Task: estimate the DFT-PBEsol result for Sn6Si3Ge (Imm2).
Answer: DOS within ~0.4 eV of EF 0.133 states/eV per atom, Hill shear modulus 28.32 GPa, VRH-averaged elastic modulus E 72.24 GPa, highest zone-center phonon frequency of the computed cell 370.3 cm⁻¹, mixing enthalpy with respect to Imma Sn3Si2 and Imma Sn3Ge2 2.651 meV atom⁻¹ and Poisson's ratio from the Hill-averaged bulk and shear moduli 0.275

Task: estimate the optPBE-vdW result for the (100) surface of OsBiSe (P21/c, no. 14) (slab thickness = 12.0 Å) (remark: doubtful: it includes the strain energy of another functional's geometry).
Answer: surface energy 1.07 J m⁻²

Task: estimate the DFT-HSE06 result for I substituting for Te (site 1 of 3) in WMoSTe3 (Cm) (1 in 12).
Answer: calculated HOMO-LUMO gap 0.605 eV, total magnetic moment per cell 1 Bohr magnetons and maximum local spin moment 0.727 Bohr magnetons

Task: estimate the DFT-r2SCAN result for a neutral Cs interstitial in CsKSeF6 (P312) (27-atom cell, from the pure elements) (remark: doubtful).
Answer: defect formation enthalpy ΔHf -0.52 eV